Calculated properties

[BLYP] NaAlSi in P4/nmm, neutral Na vacancy defect (Vac_Na), supercell size: 24 atoms, reference: pure elements: E_f = 0.91 eV
[DFT-PBEsol] PtGe2 (platinum digermanide) in Pnnm, neutral Pt vacancy defect (Vac_Pt), 24-atom simulation cell, Pt-rich chemical potentials: E_f = 2.51 eV
[DFT-PBEsol] InGaP2 in P3m1, Pb-for-In substitution (Pb_In) (site 1 of 2), 1-in-8 replacement: lattice parameter along the a axis = 8.035 Å, length of lattice vector c = 6.549 Å, mean distance between the dopant and its 4 nearest neighbours = 2.656 Å, change in cell volume per atom = 0.977 %
[MACE-MPA-0 (machine-learned potential)] Sb2SeTe2, Bi-for-Te substitution (Bi_Te) (3-fold site) in a sheet, 1-in-14 replacement: substitution energy E_sub = 0.50 eV